Simulation summary

Within LDA (VWN), Ga1 Ta1 V1 [No. 74] is found to have a calculated band gap of 0.00 eV.
As2 Ca1 [No. 12] was studied in rSCAN, where its calculated band gap equals 0.00 eV.
Lu1 O8 Si2 Ta1 [No. 119] was studied in B1WC, where its calculated band gap equals 4.97 eV.
Within HSE06, Ga1 Ge1 Rh2 [No. 225] (in the Co2GaGe lattice) is found to have a calculated band gap of 0.00 eV.